Computed values

## tetragonal gallium niobate (GaNbO4) in I-4, no. 82, uniaxial strain ε = +1% along [110]
DFT-r2SCAN results
calculated smallest direct gap: 5.622 eV

## hexagonal RbIn2TlSe4 in P-6m2, no. 187, +2% (10-10) biaxial strain, out-of-plane dimension fixed
DSH+SOC results
calculated smallest direct gap: 1.762 eV

## orthorhombic Cu6SnWSe4S4 in Imm2, no. 44, +2.4% (010) biaxial strain
DFT-r2SCAN results
volume: 21.6 Å³/atom

## rhombohedral MnCo2Sn4 in R-3m, no. 166
BLYP results
remark: doubtful: it includes the strain energy of another functional's geometry
formation energy: 0.39 eV/atom

## monoclinic ordered CsAcSe0.5S1.5 in Pm, no. 6, uniaxial strain ε = +1.6% along [100]
DFT-PBEsol results
static dielectric constant: 12.5

## trigonal BaSr2TiSn2O9 in P3m1, no. 156
DFT-r2SCAN results
mean electron effective mass: 1.09 m_e

## orthorhombic ordered VMo0.75W0.25 in Fmmm, no. 69
DFT-r2SCAN results
lattice constant a: 6.154 Å
lattice constant b: 8.466 Å
lattice constant c: 8.874 Å
density: 9.703 g/cm³
mean distance to the nearest neighbour: 2.617 Å

## tetragonal zinc indium selenide (ZnIn2Se4) in P-42m, no. 111
optB88-vdW+U results
elastic constant C13: 30.24 GPa
elastic constant C33: 52.26 GPa
elastic constant C44: 27.99 GPa
Poisson's ratio (Hill average): 0.281
longitudinal speed of sound in a polycrystal: 3.476 km/s
transverse speed of sound in a polycrystal: 1.919 km/s